DFT results

La23 O48 Ru1 in Pm by PBE0 (remark: the magnetic order is undecided) → largest site-resolved magnetic moment 1.75 μ_B, μ_0M_s 0.03 T
GdY2Sc2ZrO8(O2)2 in Cm by r²SCAN (remark: the magnetic order is undecided) → largest site-resolved magnetic moment 6.84 μ_B, μ_0M_s 0.43 T, magnetic energy difference ΔE = E_other − EFM (lowest-energy other order) -4 meV per magnetic atom
Ag16 Al7 B8 Fe1 O32 in P1 by r²SCAN (remark: the magnetic order is undecided) → largest site-resolved magnetic moment 3.31 μ_B, μ_0M_s 0.05 T, magnetic energy difference ΔE = E_other − EFM (lowest-energy other order) -3 meV per magnetic atom
Co3 Li1 O6 in C2/m by r²SCAN → largest site-resolved magnetic moment 0.78 μ_B, μ_0M_s 0.00 T, magnetic energy difference ΔE = E_other − EFM (lowest-energy other order) -8 meV per magnetic atom
Ge1 Mo1 O4 in P21212 by r2SCAN+U → largest site-resolved magnetic moment 1.03 μ_B, μ_0M_s 0.00 T, magnetic energy difference ΔE = E_other − EFM (lowest-energy other order) -65.7 meV per magnetic atom
AgBiMnTeO6 in P21 by HSE → largest site-resolved magnetic moment 4.17 μ_B, μ_0M_s 0.00 T, magnetic energy difference ΔE = E_other − EFM (lowest-energy other order) -9 meV per magnetic atom
Ni3 Pt2 Rh1 in Cmmm by r²SCAN → largest site-resolved magnetic moment 1.02 μ_B, μ_0M_s 0.65 T, absolute value of the spin polarization at EF 64 %, magnetic energy difference ΔE = E_other − EFM (lowest-energy other order) 31 meV per magnetic atom
Ga2 Ge3 Ni3 O12 in C2/m by HSE → largest site-resolved magnetic moment 1.70 μ_B, μ_0M_s 0.00 T
Co2 O6 Se1 Te1 in R3 by r2SCAN+U+rVV10 → largest site-resolved magnetic moment 2.59 μ_B, μ_0M_s 0.00 T, magnetic energy difference ΔE = E_other − EFM (lowest-energy other order) -5 meV per magnetic atom
Mg3 O4 V1 in P2/c by r2SCAN+U → largest site-resolved magnetic moment 2.20 μ_B, μ_0M_s 0.00 T, magnetic energy difference ΔE = E_other − EFM (lowest-energy other order) -144 meV per magnetic atom
A15 Fe by r²SCAN → largest site-resolved magnetic moment 2.86 μ_B, μ_0M_s 2.61 T, absolute value of the spin polarization at EF 71 %, magnetic energy difference ΔE = E_other − EFM (lowest-energy other order) 241 meV per magnetic atom; vs experiment: Fe (Im-3m): saturation magnetisation = 2.16 T (99.9% Fe); Fe (γ, Fm-3m): ordered moment = 0.7 μB (for Fe, neutron diffraction)
Cu1 Pd3 in P-3m1 by r²SCAN (remark: the magnetic order is undecided) → largest site-resolved magnetic moment 0.21 μ_B, μ_0M_s 0.10 T, absolute value of the spin polarization at EF 12 %, magnetic energy difference ΔE = E_other − EFM (lowest-energy other order) 2 meV per magnetic atom
Ga20 Mn1 O48 Y11 in C2 by r2SCANh (remark: the magnetic order is undecided) → largest site-resolved magnetic moment 3.35 μ_B, μ_0M_s 0.05 T
As2 Ba1 Fe2 in I4/mmm by r²SCAN → largest site-resolved magnetic moment 2.91 μ_B, μ_0M_s 0.00 T, absolute value of the spin polarization at EF 0.00 %, magnetic energy difference ΔE = E_other − EFM (lowest-energy other order) -279 meV per magnetic atom; vs experiment: ordered moment = 0.87 μB (for Fe)
Fe7Ni2 in P-3m1 by r²SCAN → largest site-resolved magnetic moment 3.02 μ_B, μ_0M_s 2.38 T, absolute value of the spin polarization at EF 52 %, magnetic energy difference ΔE = E_other − EFM (lowest-energy other order) 119 meV per magnetic atom
O1 Pa1 Te1 in P4/nmm by r²SCAN → largest site-resolved magnetic moment 0.77 μ_B, μ_0M_s 0.17 T, absolute value of the spin polarization at EF 89 %, magnetic energy difference ΔE = E_other − EFM (lowest-energy other order) 14.6 meV per magnetic atom